With PBE, we obtain for Zr4CN (P2/c, No. 13) an average Zr-site bond length (3 nearest neighbors) of 2.287 angstrom.
Calculations on ZrSi5C2Ge4 (Cm, No. 8) with r2SCAN yield an average Zr-site bond length (3 nearest neighbors) of 2.221 angstrom.